First-principles data

| Compound | Space group | Case | Method | Theoretical band-gap energy [eV] | experimental value |
|---|---|---|---|---|---|
| C6BrI2N3O6 | C2 | - | HSE06+D3(BJ) | 3.07 | - |
| RuAu7 | Fm-3m | on the lattice of RuIr7 | HSE06 hybrid DFT | 0.00 | - |
| LaAuO2 | Pnnm, #58 | biaxially strained by +1.5% in the (010) plane, cell otherwise fixed | MN12-SX | 3.53 | - |
| W2MoSe6 | P-6m2, #187 | - | GW (G0W0 from HSE06) | 1.59 | - |
| NbAg2 | P6/mmm, #191 | applied [0001]–[1-100] shear of +3.38% | PBEsol+SOC | 0.00 | - |
| Mg6PbO8 | Fm-3m, #225 | - | DFT-LDA | 2.48 | - |
| NiS2 | P63mc, #186 | -1.2% uniaxial strain parallel to [11-20] | r2SCAN-L | 0.00 | unstrained NiS2 (vaesite, Pa-3): band gap = 0.3 eV (300 K, approximate value) |
| Mo2NiPt | Pmm2, #25 | under 2 GPa pressure | GGA-PBEsol | 0.00 | - |